DFT results

the Ni2Ba2ClF7(100) surface in P21/m (top layer 2 F, then 2 F and Ba, from the bulk band edges) was studied in HSE06, where its ionisation energy equals 7.53 eV.

the AlCuGeS4(110) surface in I-4 (top layer a half-occupied layer of GeS2, then CuAlS2, from the bulk band edges) was studied in HSE06, where its ionisation energy equals 6.68 eV.

the SeS2(100) surface in P1 (top layer S, then S and S, from the bulk band edges) was studied in r2SCAN+rVV10, where its ionisation energy equals 5.79 eV.

Within HSE06, the (011) surface of SbO2 in Pnna (ending in 0.5 O (out of 2 O) over half a plane of Sb, 1.5 O (out of 2 O) and Sb, from the bulk band edges) is found to have an ionisation energy of 8.34 eV.

The (010) surface of La(SO4)Cl in P21/c (ending in O (out of SO2) over Cl, SO (out of SO2), O, O, La, La, O, O and SO2, from the bulk band edges) was studied in r2SCAN, where its ionisation energy equals 8.80 eV.

Within HSE06, the (10-1) surface of Sn5Se4 in P21/c (ending in Se over Sn, Sn and Sn, from the bulk band edges) is found to have an ionisation energy of 4.81 eV.

the MnScAsO(100) surface in P4/nmm (top layer MnScAsO, then MnScAsO, from the bulk band edges) was studied in r2SCAN, where its ionisation energy equals 3.78 eV.

Within r2SCAN, the (310) surface of NiCoCr4S8 in F-43m (ending in half a plane of Cr2S4 over 2 S, from the bulk band edges) is found to have an ionisation energy of 5.84 eV.

Within r2SCAN, the (11-1) surface of MnOF2 in P21/c (ending in F over F and MnF, from the bulk band edges) is found to have an ionisation energy of 6.21 eV.

Within HSE06, the (001) surface of BaCu(PO4)F in P212121 (ending in BaO over O, from the bulk band edges) is found to have an ionisation energy of 6.08 eV.

the BaTe2F10(100) surface in C2/c (top layer F, then F and Te, from the bulk band edges) was studied in r2SCAN+rVV10, where its ionisation energy equals 7.70 eV.

The (101) surface of AgPd(SO4)2 in C2/m (ending in 4 O over S, from the bulk band edges) was studied in r2SCAN, where its ionisation energy equals 7.40 eV.

Within HSE06, the MoNaRb2F6(111) surface in Fm-3m (top layer a half-occupied layer of Na, then RbF3, from the bulk band edges) is found to have an ionisation energy of 3.60 eV.

the ordered GeTe0.5S0.5(10-1) surface in P21/m (top layer Te, then Ge, from the bulk band edges) was studied in r2SCAN, where its ionisation energy equals 4.59 eV.

the PbLi3KO4(010) surface in P-1 (top layer K, then O, from the bulk band edges) was studied in HSE06, where its ionisation energy equals 5.09 eV.

Within HSE06, the Al4BaS7(110) surface in Pmn21 (top layer Al, then S, from the bulk band edges) is found to have an ionisation energy of 7.30 eV.

Within r2SCAN, the (100) surface of RhSbP in P21/c (ending in Sb over Rh, from the bulk band edges) is found to have an ionisation energy of 4.90 eV.

Within r2SCAN+U+rVV10, the W2Cs3Cl9(0001) surface in P63/mmc (top layer Cs, then 3 Cl, from the bulk band edges) is found to have an ionisation energy of 5.79 eV.

the SrSbF5(100) surface in Pbcm (top layer 2 F, then Sb, from the bulk band edges) was studied in HSE06, where its ionisation energy equals 7.95 eV.

Within r2SCAN, the (110) surface of CdZn3O4 in Pmn21 (ending in CdO over ZnO, from the bulk band edges) is found to have an ionisation energy of 5.77 eV.

The (11-1) surface of Cu2HgSiSe3S in Cm (ending in half a plane of Hg over S, from the bulk band edges) was studied in HSE06, where its ionisation energy equals 5.41 eV.

the Sn3In2S7(101) surface in P21/m (top layer Sn, then S, from the bulk band edges) was studied in r2SCAN, where its ionisation energy equals 5.73 eV.

the Ba3P14(010) surface in P21/c (top layer a half-occupied layer of Ba, then P, from the bulk band edges) was studied in HSE06, where its ionisation energy equals 4.36 eV.

Within r2SCAN, the PtNd2BaO5(001) surface in P4/mbm (top layer a half-occupied layer of O, then BaPt, from the bulk band edges) (remark: 4f levels left out) is found to have an ionisation energy of 4.61 eV.